First-principles data

Compound & System & Functional & Remark & Result \\
\hline
exchange reaction BBr₃(g) + Zn(C₂H₅)₂(g) → BBr₂CH₂CH₃(g) + Zn(C₂H₅)Br(g) & - & PW6B95-D3(BJ)//ωB97X-D3(BJ) & not checked against measurements & ΔH of reaction at 298 K -139.5 kJ mol⁻¹ \\
gas-phase reaction Ir(C5Me5)(C2H4)2 + H2 → IrH(C2H4)2 + C5Me5H & - & ωB97M-V//PBE0-D3(BJ) & not checked against measurements & enthalpy change of the reaction at 298 K 214.0 kJ mol⁻¹; ΔG_rxn at 298 K and 1 bar 189 kJ mol⁻¹; ΔG_rxn at 500 K and 1 bar 172 kJ mol⁻¹; ΔG_rxn at 700 K and 1 bar 156 kJ mol⁻¹ \\
the gas-phase reaction CoCp2 + Si(NH2)4 → Co(NHSi(NH2)3)Cp + CpH & second reactant: a molecular model of an amino group; surface modeled: silicon nitride & PW6B95-D3(BJ)//ωB97X-D3(BJ) & not checked against measurements; the new group bends back onto the metal, which a surface may not allow; a ground state's spin is unsure & ΔH of reaction at 298 K 83.8 kJ mol⁻¹ \\
gas-phase reaction HCl + Si(OCH3)(OSiH3)3 → CH3OH + SiCl(OSiH3)3 & second reactant: a molecular model of a methoxy group; surface modeled: silica & PBE0-D3(BJ)//ωB97X-D3(BJ) & not checked against measurements & ΔH of reaction at 298 K 13.2 kJ mol⁻¹ \\
gas-phase reaction Ti(NHMe)4 → TiH(NHMe)3 + HN=CH2 & - & r²SCAN-D4//PBE0-D3(BJ) & not checked against measurements & enthalpy change of the reaction at 298 K 211.3 kJ mol⁻¹ \\
gas-phase reaction BBr3 + H2O → BBr2(OH) + HBr & - & r²SCAN-D4//PBE0-D3(BJ) & - & enthalpy change of the reaction at 298 K -67.9 kJ mol⁻¹ \\
gas-phase reaction Hdmpd → CH3C(CH3)CHCCH2 + CH3 & Hdmpd: 2,4-dimethyl-1,3-pentadiene, dmpd: 2,4-dimethylpentadienyl & r²SCAN+rVV10//PBE0-D3(BJ) & - & molar reaction enthalpy at 298 K 320.7 kJ mol⁻¹ \\
gas-phase reaction SiH3(NSi2H6) → SiH(NSi2H6) + H2 & NSi2H6: disilylamido & r²SCAN-D4//PBE0-D3(BJ) & - & enthalpy change of the reaction at 298 K 187.0 kJ mol⁻¹ \\
silylation channel of the gas-phase Ti(CH₃)Cl₃ + SiH₄ reaction leading to Ti(SiH₃)(CH₃)Cl₂ + HCl & - & PW6B95-D3(BJ)//ωB97X-D3(BJ) & not checked against measurements & ΔH of reaction at 298 K 182.2 kJ mol⁻¹ \\
gas-phase reaction SnEt2 → SnHEt + C2H4 & - & CCSD(T)//PBE0-D3(BJ) & not checked against measurements & enthalpy change of the reaction at 298 K 106.8 kJ mol⁻¹ \\
gas-phase reaction HfI4 + H2O → HfI3(OH) + HI & - & CCSD(T)//PBE0-D3(BJ) & not checked against measurements & enthalpy change of the reaction at 298 K -3.4 kJ mol⁻¹ \\
gas-phase reaction Si(CH3)3(N(C(CH3)(NCH(CH3)2))(CH(CH3)2)) → Si(CH3)3(N(C(CH3)(NH))(CH(CH3)2)) + CH3CHCH2 & - & ωB97M-V//PBE0-D3(BJ) & not checked against measurements; a species has a lower, rearranged form & molar reaction enthalpy at 298 K 74.0 kJ mol⁻¹ \\
Al(CH₃)₂ + H₂O abstraction channel of the gas-phase AlH(CH₃)₂ + OH reaction & - & CCSD(T)//ωB97X-D3(BJ) & - & ΔH of reaction at 298 K -136.9 kJ mol⁻¹ \\
the gas-phase reaction SiMe2(NMe2)2 → SiHMe2(NMe2) + MeN=CH2 & - & PBE0-D3(BJ) & not checked against measurements & enthalpy change of the reaction at 298 K 169.7 kJ mol⁻¹; reaction entropy ΔS_r (298 K, 1 bar) 185 J/(mol K) \\
gas-phase reaction SiHMe3 + H2O → SiMe3(OH) + H2 & - & ωB97M-V//PBE0-D3(BJ) & - & enthalpy change of the reaction at 298 K -91.5 kJ mol⁻¹; ΔG_rxn at 298 K and 1 bar -86 kJ mol⁻¹; ΔG_rxn at 500 K and 1 bar -83 kJ mol⁻¹; ΔG_rxn at 700 K and 1 bar -81 kJ mol⁻¹ \\
gas-phase reaction Zn(C2H5)(hfac) → Zn + CH3CH2OC(CF3)CHC(CF3)O & hfac: hexafluoroacetylacetonate & ωB97M-V//PBE0-D3(BJ) & not checked against measurements & molar reaction enthalpy at 298 K 184.5 kJ mol⁻¹ \\
gas-phase reaction TiCl3(OEt) → TiHCl3 + MeCHO & - & PBE0-D3(BJ) & not checked against measurements & enthalpy change of the reaction at 298 K 261.2 kJ mol⁻¹; reaction entropy ΔS_r (298 K, 1 bar) 163 J/(mol K) \\
gas-phase reaction SiMe3(OMe) + HF → SiMe2F(OMe) + CH4 & - & CCSD(T)//PBE0-D3(BJ) & - & enthalpy change of the reaction at 298 K -160.8 kJ mol⁻¹ \\
gas-phase reaction iPr-dad → CH3CH(CH3)NCHCHN + CH3CHCH3 & iPr-dad: 1,4-diisopropyl-1,4-diazabutadiene & r²SCAN-D4//PBE0-D3(BJ) & not checked against measurements & molar reaction enthalpy at 298 K 286.5 kJ mol⁻¹ \\
gas-phase reaction Si(CH3)2(N(CH3)2)2 + Si(O)(OSiH3)3 → Si(CH3)2(N(CH3)2)(N(CH2)(CH3)) + Si(OH)(OSiH3)3 & second reactant: a molecular model of a non-bridging oxygen, which is an Si-O radical; surface modeled: silica & PBE0-D3(BJ)//ωB97X-D3(BJ) & not checked against measurements & ΔH of reaction at 298 K -128.3 kJ mol⁻¹ \\
the gas-phase reaction Ru(cyclo[CHCHCHCHN])(EtCp) + Si(OH)(NH2)3 → Ru(cyclo[CHCHCHCHN])(OSi(NH2)3) + EtCpH & second reactant: a molecular model of a silanol on nitride; surface modeled: silicon nitride; EtCpH: 1-ethylcyclopentadiene & ωB97M-V//ωB97X-D3(BJ) & not checked against measurements; the new group bends back onto the metal, which a surface may not allow & ΔH of reaction at 298 K 200.9 kJ mol⁻¹; Gibbs free energy of reaction at 100 °C and 1 bar 197.6 kJ mol⁻¹; Gibbs free energy of reaction at 200 °C and 1 bar 197.4 kJ mol⁻¹; Gibbs free energy of reaction at 300 °C and 1 bar 197.5 kJ mol⁻¹; Gibbs free energy of reaction at 400 °C and 1 bar 197.7 kJ mol⁻¹ \\
gas-phase reaction Ga(dmap) + H2O → Ga(OH) + Hdmap & dmap: 1-dimethylamino-2-propoxo & r²SCAN-D4//PBE0-D3(BJ) & not checked against measurements & enthalpy change of the reaction at 298 K 34.9 kJ mol⁻¹ \\
the gas-phase reaction SnCl3(OiPr) → SnCl3(OH) + propene & - & r²SCAN-D4//PBE0-D3(BJ) & not checked against measurements & enthalpy change of the reaction at 298 K 69.8 kJ mol⁻¹ \\
gas-phase reaction Pt(acac)2 → Pt(acac)(CH3) + CH3C(O)CHCO & acac: acetylacetonate & PBE0-D3(BJ) & not checked against measurements & molar reaction enthalpy at 298 K 311.7 kJ mol⁻¹; reaction entropy ΔS at T = 298 K and p = 1 bar 241 J/(mol K) \\
gas-phase reaction ZnCl(OiPr) → ZnCl(OH) + propene & - & ωB97M-V//PBE0-D3(BJ) & not checked against measurements & enthalpy change of the reaction at 298 K 56.5 kJ mol⁻¹; ΔG_rxn at 298 K and 1 bar 5 kJ mol⁻¹; ΔG_rxn at 500 K and 1 bar -31 kJ mol⁻¹; ΔG_rxn at 700 K and 1 bar -68 kJ mol⁻¹ \\
silylation channel of the gas-phase SiH₂Cl₂ + Si₂Cl₆ reaction leading to SiHCl₂SiCl₃ + SiHCl₃ & - & CCSD(T)//ωB97X-D3(BJ) & not checked against measurements & ΔH of reaction at 298 K 0.8 kJ mol⁻¹ \\
gas-phase reaction Lu(OEt)3 → Lu(OH)(OEt)2 + C2H4 & - & ωB97M-V//PBE0-D3(BJ) & not checked against measurements & enthalpy change of the reaction at 298 K 56.2 kJ mol⁻¹; ΔG_rxn at 298 K and 1 bar 9 kJ mol⁻¹; ΔG_rxn at 500 K and 1 bar -25 kJ mol⁻¹; ΔG_rxn at 700 K and 1 bar -61 kJ mol⁻¹ \\
gas-phase reaction Co(acac)(CO)2 + NH3 → Co(NH2)(CO)2 + Hacac & acac: acetylacetonato & r²SCAN-D4//PBE0-D3(BJ) & not checked against measurements; a ground state's spin is unsure & enthalpy change of the reaction at 298 K 135.7 kJ mol⁻¹ \\
gas-phase reaction AlEt2Cl + H2O → AlEtCl(OH) + C2H6 & - & ωB97M-V//PBE0-D3(BJ) & not checked against measurements & enthalpy change of the reaction at 298 K -144.7 kJ mol⁻¹; ΔG_rxn at 298 K and 1 bar -145 kJ mol⁻¹; ΔG_rxn at 500 K and 1 bar -146 kJ mol⁻¹; ΔG_rxn at 700 K and 1 bar -147 kJ mol⁻¹ \\
gas-phase reaction Al(CH3)ClI → AlI + CH3Cl & - & RPBE//PBE0-D3(BJ) & not checked against measurements & molar reaction enthalpy at 298 K 257.9 kJ mol⁻¹ \\
the gas-phase reaction cyclo[C(CH2CH3)CH2CH2CH2CH] → cyclo[C(CH2)CH2CH2CH2CH] + CH3 & - & PBE0-D3(BJ) & - & molar reaction enthalpy at 298 K 302.1 kJ mol⁻¹; reaction entropy ΔS at T = 298 K and p = 1 bar 166 J/(mol K) \\
the gas-phase insertion SiH2Cl2 + SiF2 → SiHCl2SiHF2 & - & PBE0-D3(BJ)//ωB97X-D3(BJ) & - & ΔH of reaction at 298 K -130.1 kJ mol⁻¹ \\